At the G0W0@ωB97X-D3(BJ)//ωB97X-D3(BJ) level, gaseous Y(OH)(OiPr)2 (name: hydroxodiisopropoxoyttrium) (remark: not checked against measurements) shows an E_B of occupied level 19 (numbered from the HOMO, degenerate levels grouped) of 32.5 eV. According to G0W0@ωB97X-D3(BJ)//ωB97X-D3(BJ), gaseous InMe(OEt) (name: ethoxo(methyl)indium) (remark: not checked against measurements) has an E_B of occupied level 19 (numbered from the HOMO, degenerate levels grouped) of 24.3 eV, an E_B of occupied level 20 (numbered from the HOMO, degenerate levels grouped) of 24.4 eV and an E_B of occupied level 21 (numbered from the HOMO, degenerate levels grouped) of 29.3 eV. According to G0W0@ωB97X-D3(BJ)//ωB97X-D3(BJ), gaseous RhF2(NH2) (name: amidodifluororhodium) (remark: not checked against measurements; a ground state's spin is unsure) has an E_B of occupied level 19 (numbered from the HOMO, degenerate levels grouped) of 27.6 eV, an E_B of occupied level 20 (numbered from the HOMO, degenerate levels grouped) of 28.4 eV and an E_B of occupied level 21 (numbered from the HOMO, degenerate levels grouped) of 34.5 eV. According to G0W0@ωB97X-D3(BJ)//ωB97X-D3(BJ), gaseous Ir(C5Me5)(cod) (name: (1,5-cyclooctadiene)(pentamethylcyclopentadienyl)iridium) (remark: not checked against measurements) has an E_B of occupied level 19 (numbered from the HOMO, degenerate levels grouped) of 14.9 eV, an E_B of occupied level 20 (numbered from the HOMO, degenerate levels grouped) of 15.4 eV, an E_B of occupied level 21 (numbered from the HOMO, degenerate levels grouped) of 16.0 eV, an E_B of occupied level 22 (numbered from the HOMO, degenerate levels grouped) of 16.5 eV, an E_B of occupied level 23 (numbered from the HOMO, degenerate levels grouped) of 16.9 eV and an E_B of occupied level 24 (numbered from the HOMO, degenerate levels grouped) of 17.5 eV. According to G0W0@ωB97X-D3(BJ)//ωB97X-D3(BJ), gaseous Ru(PhEt)(chd) (name: (1,3-cyclohexadiene)(ethylbenzene)ruthenium) (remark: not checked against measurements) has an E_B of occupied level 19 (numbered from the HOMO, degenerate levels grouped) of 15.9 eV, an E_B of occupied level 20 (numbered from the HOMO, degenerate levels grouped) of 16.3 eV, an E_B of occupied level 21 (numbered from the HOMO, degenerate levels grouped) of 17.4 eV, an E_B of occupied level 22 (numbered from the HOMO, degenerate levels grouped) of 18.8 eV, an E_B of occupied level 23 (numbered from the HOMO, degenerate levels grouped) of 19.2 eV and an E_B of occupied level 24 (numbered from the HOMO, degenerate levels grouped) of 19.9 eV. At the G0W0@ωB97X-D3(BJ)//ωB97X-D3(BJ) level, gaseous Cr(CO)4(NCMe) (name: (acetonitrile)tetracarbonylchromium) (remark: not checked against measurements) shows an E_B of occupied level 19 (numbered from the HOMO, degenerate levels grouped) of 33.2 eV and an E_B of occupied level 20 (numbered from the HOMO, degenerate levels grouped) of 33.9 eV.